Simulation summary

gaseous ZnEt2(NHMe2) (name: (dimethylamine)diethylzinc) was studied in G0W0@ωB97X-D3(BJ)//ωB97X-D3(BJ) (remark: not checked against measurements), where its binding energy of occupied level 14 counted down from the HOMO, degenerate levels counted once equals 15.2 eV, its binding energy of occupied level 15 counted down from the HOMO, degenerate levels counted once equals 15.4 eV, its binding energy of occupied level 16 counted down from the HOMO, degenerate levels counted once equals 15.9 eV, its binding energy of occupied level 17 counted down from the HOMO, degenerate levels counted once equals 16.5 eV, its binding energy of occupied level 18 counted down from the HOMO, degenerate levels counted once equals 17.6 eV and its binding energy of occupied level 19 counted down from the HOMO, degenerate levels counted once equals 19.2 eV.